Computed values

DFT (PBEsol) run on SrCaPt₂Cd in Imm2, (010) surface, 11.7 Å thick film finished: avg. NN distance rNN = 2.772 angstrom, separation of the film's two opposite outermost atomic planes = 10.75 angstrom, smallest interatomic separation = 2.536 angstrom
DFT (PBEsol) run on HfSSe, 2D slab finished: electron affinity χ = 5.23 eV
DFT (LDA) run on SnZnSe₂ in R3m, 2D slab, 1-layer-thick film finished: directional harmonic mean hole mass ⟨1/mh*⟩⁻¹ = 0.219 m₀
SCAN run on SiP, neutral Si-on-P antisite (site 1 of 3) in a sheet, 36-atom cell finished: total magnetic moment per cell = 1 Bohr magnetons, largest single-site spin moment (m_max) = 0.252 Bohr magnetons